First-principles data

At the DFT-PBEsol level, Na₃EuBi₂S₆ (No. 12) shows a mean distance from Eu to its 6 nearest neighbours of 2.807 Å and a mean distance from Bi to its 6 nearest neighbours of 2.803 Å.